With PBE+D3(BJ), we obtain for hexagonal ordered W0.25Mo0.75Se2 (P-6m2, no. 187) a lattice constant a of 3.278 Å and a lattice constant c of 25.49 Å.

With GGA-PBEsol, we obtain for MnPtNi6 (Fm-3m) a lattice constant a of 7.126 Å.

Calculations on the point defect Sc(Bi) in rhombohedral LuBiAl2O6 (R3, no. 146) (1 in 4) with r²SCAN yield a lattice constant a of 5.261 Å, a lattice constant c of 12.97 Å, a mean distance from the doped site to its 6 nearest neighbours of 2.202 Å and a change in volume per atom of -1.351 %.

With GGA-PBEsol, we obtain for substitutional Zn on the B site in tetragonal LiBO<sub>2</sub> (I-42d) (with 25% zinc) a lattice constant a of 4.201 Å, a lattice constant c of 7.415 Å, a mean distance from the doped site to its 4 nearest neighbours of 1.897 Å and a change in volume per atom of 14.03 %.